DFT results

Task: estimate the MS-PBEl result for AlGaInCoIr2Ti3 (space group Pm, no. 6) (remark: doubtful: it includes the strain energy of another functional's geometry).
Answer: E_form -0.68 eV per atom

Task: estimate the HSE06 hybrid DFT result for Y2Se2Te (space group Immm).
Answer: E_form -2.01 eV per atom

Q: What does MS0 give for RaLi2GeTe3Se (space group Cm, no. 8) (remark: doubtful: it includes the strain energy of another functional's geometry)?
A: The E_form is -1.00 eV per atom.

Q: What does r2SCAN+D4 give for Ga5AlP4Sb2 (space group Cm) (remark: doubtful: it includes the strain energy of another functional's geometry)?
A: The E_form is -0.34 eV per atom.